polar orthorhombic (Pca21) Hf0.5Zr0.5O2 with Mg on 3.12% of the cation sites, compensating vacancies on 1.56% of the O sites and uncompensated vacancies on 1.56% of the O sites, stress-free, one quasi-random Zr16Hf15MgO62 cell, single domain, axis 1 the long one and 3 along the polarization as counted from fluorite by HSE06 (remark: not checked against measurements) => stiffness tensor element c<sub>44</sub> 80 GPa, stiffness tensor element c<sub>55</sub> 72 GPa, stiffness tensor element c<sub>66</sub> 115 GPa
(0001) facet of hexagonal wurtzite ZnO hydroxylated to 5.6 bridging OH sites per nm², band of the O-H stretch of OH bonded to Zn (one mode per cell) at the reacting site after the step O-H* + HfCl4 → O-HfCl3* + HCl, computational cell 1.1 nm² in area by r²SCAN+rVV10 (remark: not checked against measurements; the slab has an unscreened polarization field; the product may have lower forms) => absolute IR intensity A per cell (E-field perpendicular to the surface) 2.9 km/mol
single Ti adatom on free-standing pristine monolayer 1H-WSe<sub>2</sub> under 4% biaxial tensile strain, initial adsorption site, periodic layer of 81 atoms per supercell by HSE06+rVV10 on r²SCAN+rVV10 geometries (remark: the spin state depends on the k-mesh) => E<sub>HOMO</sub> vs. vacuum level on the side with the atom -3.94 eV, E<sub>LUMO</sub> − E<sub>vac</sub> (atom side) -3.64 eV
zinc-blende GaAs (F-43m), N on As's site next to S on As's site, charge 0, spin 1/2, about Cs symmetry, nucleus: Ga with 1 S at 2.42 Å and 3 As at 2.44 to 2.45 Å, 4.46 Å from the atom with the most spin by DD-PBE0 on HSE06 geometries (remark: this charge is never the stable one; probably depends on the cell's size; rough, as it's sensitive to the k-mesh; the isotropic part lacks core polarization) => A<sub>iso</sub>(⁶⁹Ga) 176 MHz, Ga-69 dipolar hyperfine constant A<sub>dip</sub> (A∥ = A<sub>iso</sub> + 2A_dip) 4.91 MHz
gallium phosphide (#216), P primary knock-on atom (PKA), one simulation of a primary knock-on atom with 4 bonds to gallium, 0 K cell of 144 atoms, launched with 13.1 eV roughly 3° off [100] and 52° from head-on toward a bonded neighbor, launch line passing 1.8 Å from the gallium atom 4.2 Å ahead by r2SCAN (remark: not checked against measurements) => excess energy of the relaxed damaged cell over the undamaged cell 7.65 eV
Hf–O bond cleavage in Hf(OH)<sub>3</sub>-OHf(OH)<sub>3</sub> (a cluster model of HfO<sub>2</sub>) by H<sub>3</sub>PO<sub>4</sub> in aqueous solution, 2 extra explicit H2O, [etchant] = 1 M, incoming ligand coordinates to the metal first by ωB97M-V/C-PCM//B3LYP-D4 (remark: this method missed its lab check; the metal has fewer neighbors than in many solids, so may react far more easily than its film; the metal may hold too few waters; ωB97M-V's barriers on metals are below measured ones; forms with a further bridge, which can be much lower, were left out) => ΔG‡(25 °C, largest rise from reactants or any earlier minimum) 56.0 kJ/mol, log10 of the per-bond transition state theory rate in s⁻¹ at 25 °C in 1 M etchant 3.0
freestanding HfO<sub>2</sub> membrane with (112) faces and 8 cation layers, derived from the tetragonal P42/nmc polymorph, indexing cell 3.6 × 3.6 × 5.2 Å, biaxial strain: +3%, adsorbates: none by HSE06 on r²SCAN+rVV10 geometries (remark: not checked against measurements; it may have no barrier to the lower form; only metastable) => surface energy (mean of both faces, relative to the equally strained crystal) 1.58 J m⁻², total energy referenced to the zero-strain bulk monoclinic phase (space group P21/c) 670.4 meV per cation
the reaction HI* → H* + I* on Rh(111) precovered with 3.0 PF3 per nm², 1.01 nm² cell by optB88-vdW//rev-vdW-DF2 (remark: not checked against measurements) => reaction energy E<sub>rxn</sub>, non-interacting separate adsorbates -1.79 eV
the second transition state in the aqueous cleavage of the Si-Sb bond of SiH2(OH)-SbH2 (a cluster model of antimony-doped silicon) by water (helped by H3PO4), 3 further explicit waters, etchant at 1 mol/L, direct path with no adduct; at this point: H transfer by B3LYP-D4/C-PCM => internuclear distance of the scissile Si–Sb bond to the leaving group 4.304 Å, magnitude of the imaginary vibrational frequency 1115 1/cm
aqueous conversion of [Ba(H2PO4)(H2O)8]⁺ (capped square antiprismatic, singlet, ligand bound by 1 phosphoryl O, protonated at phosphoryl O ×2) to [Ba(H2PO4)(H2O)7]⁺ (dodecahedral, singlet, ligand bound by 1 phosphoryl OH, protonated at coordinated phosphoryl O and phosphoryl O), balanced by liquid water; ligand, in any protonation state: phosphate by r²SCAN-D4/SMD//B3LYP-D4 with no outer waters (remark: not checked against measurements) => standard Gibbs energy difference (products − reactants) at 25 °C -7.7 kJ/mol
wurtzite AlN with Be on 16.7% of the cation sites and Zr on 16.7% of the cation sites, stress-free, one quasi-random Al32Be8Zr8N48 cell, uniform polarization reversal through the layered hexagonal structure by LDA (remark: not checked against measurements) => polarisation switching barrier 136.8 meV per formula unit, energy of the switched state referenced to the as-built state, dopants staying on the same sites -3.2 meV per formula unit, spontaneous polarisation along c, taken as half the switched charge 117.8 μC/cm²
reaction AlH3(N(CH3)3)* → AlH2(N(CH3)3)* + H* on Al/Sc-terminated Al3Sc(111) precovered with 2.5 (MeCp) per nm², slab area 2.03 × 10⁻¹⁴ cm² per cell by r²SCAN+rVV10//rev-vdW-DF2 (remark: the same calculation in rev-vdW-DF2 missed its lab check on clean surfaces' barriers; the surface itself rearranges; may include a further rebuilding of the surface) => transition-state level on the energy profile, with the gas-phase reactant as zero -0.70 eV